Calculated properties

* the gas-phase dissociation AsO2H⁺ → AsO2 + H⁺: ωB97M-V//ωB97X-D3(BJ) (remark: not checked against measurements) energy of dissociation at 0 K 4.54 eV
* polar orthorhombic Hf0.5Zr0.5O2 with Ti substituting for 3.12% of the cations, fully relaxed (zero stress), one Zr16Hf15TiO64 SQS realization, single ferroelectric domain, Voigt axes 1 ∥ long lattice vector and 3 ∥ P counted from fluorite: HSE06 (remark: not checked against measurements) elastic stiffness coefficient c11 (Voigt notation) 330 GPa, elastic stiffness coefficient c22 (Voigt notation) 402 GPa, elastic stiffness coefficient c33 (Voigt notation) 396 GPa, elastic stiffness coefficient c23 (Voigt notation) 123 GPa, elastic stiffness coefficient c13 (Voigt notation) 86 GPa, elastic stiffness coefficient c12 (Voigt notation) 120 GPa
* dried a-SiO2 with strained, exposed Si atoms and 1.4 free OH groups per nm², O atom (bonded to H and C; donating an H bond to O) of intact adsorbed CF3COOH, adsorption density 0.69 nm⁻²: PBEsol ΔSCF on r2SCAN+rVV10 geometries (remark: not checked against measurements; one small patch, and a learned potential made the glass; the surface is metastable, as it has a lower form; at best metastable, as a reacted form is lower; less sure, as electrons probably drifted into a level that the hole pulls down) ΔBE(O 1s) vs. O bonded to H and C in CF3COOH(g) -0.35 eV
* isolated La atom dissolved interstitially in a-C:H (H atomic fraction 36%), E_F = (E_VBM + E_CBM)/2: HSE06 on r2SCAN geometries (remark: not checked against measurements; the glass is a bond-switching model; no lower charge was tried) charge state with the lowest formation energy 0.00 e
* hexafluoroacetylacetone (enol) adsorbed on bare Cu2O(111), molecular adsorption, coverage 0.81 nm⁻²: r2SCAN+rVV10 (remark: not checked against measurements; at best metastable, as a reacted form is lower in r2SCAN+rVV10) electronic adsorption energy ΔE_ads, exothermic negative -1.24 eV
* bond scission of adsorbed ZnCl2 that gives ZnCl* and Cl* on iridium (111): optB88-vdW//rev-vdW-DF2 (remark: the same calculation in rev-vdW-DF2 missed its lab check) reaction barrier measured from the adsorbed reactant 0.13 eV, apparent activation energy relative to the gas-phase reactant -1.63 eV
* gaseous PH(NH2), name: amidohydridophosphorus: ωB97M-V without VV10//ωB97X-D3(BJ) (remark: a structure keeps a stray imaginary mode) permanent dipole moment 2.00 D
* Si, interstitial fluorine neighboring arsenic on a lattice site, charge +1, spin 1/2, about Cs symmetry, nucleus: Si with 4 Si at 2.32 to 2.35 Å, 2.32 Å from the atom with the most spin, mean of 2 alike: DD-PBE0 on HSE06 geometries (remark: this charge is never the stable one; probably depends on the cell's size; the isotropic part lacks core polarization) A_iso(²⁹Si) -32.4 MHz, anisotropic HF interaction constant b for ²⁹Si (defined by A∥ = a + 2b) -2.28 MHz
* InMo6S8 Chevrel phase, structure optimized with r2SCAN: LAK + Boltzmann transport with a constant mean free path (remark: the same calculation in r2SCAN missed its lab check; the mean Hall coefficient's sign depends on the scattering that is assumed) apparent charge-carrier density from the modulus of the mean Hall constant at 295 K 0.805 ×10²² cm⁻³, μ_H/λ at 295 K (mean free path λ in nm) 1.82 cm2/V·s
* ligand-transfer intermediate in the gas-phase reaction AlF3 + AlH3 → AlHF2 + AlH2F, singlet spin state, old bonds retained alongside the new: ωB97M-V//ωB97X-D3(BJ) (remark: not checked against measurements) relative enthalpy ΔH at 298 K (isolated reactants taken as zero) -160.5 kJ mol⁻¹
* the reaction WO((CH3)3CN)* → W((CH3)3CN)* + O* on W(110): r2SCAN+rVV10//rev-vdW-DF2 (remark: the same calculation in rev-vdW-DF2 missed its lab check; the saddle has no imaginary mode on a rigid slab; the barrier may be too low, as DFT didn't follow the whole path) reaction barrier measured from the adsorbed reactant 0.87 eV
* wurtzite GaN with Sc on 33.3% of the cation sites, (0001) film at 0% biaxial strain, one quasi-random Ga32Sc16N48 cell, uniform polarization reversal through the layered hexagonal structure: r2SCAN+rVV10 P_s = ΔP/2 along the c axis 116.5 μC cm⁻², mean distance moved by the anions relative to the cations 1.180 Å, anion effective charge Z_eff averaged over its displacement -3.02 e
* Cu(111) (clean surface), surface Cu atom (bonded to 9 Cu, and to Cl and Mo of the adsorbate; 0.1 Å above the adsorbate-free surface's top heavy atom; one of 2 alike) beside the adsorbed product of the step MoCl5 → MoCl4* + Cl*, adsorption density 1.14 nm⁻²: RPBE ΔSCF on r2SCAN+rVV10 geometries (remark: its lab check passed, but had no case like this; the product may have lower forms) E_B(Cu 2p3/2) (E_F = 0, calibrated to one experimental line) 932.67 eV, binding energy offset of the copper 2p3/2 photoemission peak from the substrate's own peak -0.14 eV
* wurtzite AlN co-doped with Zn (8.33% of cation sites) and Hf (8.33% of cation sites), (0001) epitaxial film, -1% biaxial strain, alloy modeled by one Al40Zn4Hf4N48 SQS: r2SCAN (remark: not checked against measurements) longitudinal wave velocity along the c axis at constant electric displacement 9.20 km s⁻¹
* clean (001) face of TiSi2 in the C54 structure, C atom (bonded to 2 C and N; one of 2 alike) of intact adsorbed benzotriazole, adsorption density 0.64 nm⁻²: RPBE ΔSCF on r2SCAN+rVV10 geometries (remark: not checked against measurements; the thin slab distorts; the surface is metastable, as it has a lower form) core-level C 1s binding-energy shift (relative to C bonded to N and 2 C in gaseous benzotriazole, 1.38, 1.40 and 1.41 Å from its heavy neighbours, after adding the adsorbate-free surface's work function) -1.76 eV
* unmodified molybdenum (110), ordered monolayer of the thiol C12H23F3S (R-SH → RS* + ½ H2, R = 12,12,12-trifluorododecyl), 4.09 molecules/nm², 2 per cell: optB88-vdW on rev-vdW-DF2 geometries (remark: not checked against measurements; noisy by about 0.05 eV) WF of the uncoated surface 4.85 eV